Computed values

When thermal ALD of RuAl on Al-terminated RuAl(100) from Ru(EtCp)2, then AlCl3, then H2 (doses: 10 Pa for 2 s then 100 Pa for 10 s then 100 Pa for 10 s, with 5 s purges) is calculated with a mean-field microkinetic model on optB88-vdW//rev-vdW-DF2 (worse than guessing on published processes) (remark: this model missed its lab check; depends on steps whose barriers are unknown; the model has no sink for the precursor's carbon, so any that stays limits growth; no growth of RuAl, with solid C favoured; that may be false, as this functional puts deposition too far uphill), the net Al GPC at 300 °C is 0.00 atoms/nm², the net Ru GPC at 300 °C is 0.00 atoms/nm², the net Al GPC at 400 °C is 0.00 atoms/nm² and the net Ru GPC at 400 °C is 0.00 atoms/nm².

We ran a mean-field microkinetic model on RPBE//rev-vdW-DF2 (worse than guessing on published processes) on thermal ALD of NiAl on Al/Ni-terminated NiAl(110) from Ni(acac)2, then Al(N(CH3)2)3, then H2 (doses: 10 Pa for 2 s then 100 Pa for 10 s then 100 Pa for 10 s, with 5 s purges, acac: acetylacetonate) (remark: this model missed its lab check; the model has no sink for the precursor's carbon, so any that stays limits growth; saturation is unsure, as dense layers rebuild the surface; no growth of NiAl, with solid C favoured; that may be false, as this functional puts deposition too far uphill) and found that its net Al GPC at 300 °C is 0.00 atoms/nm² and its net Ni GPC at 300 °C is 0.00 atoms/nm².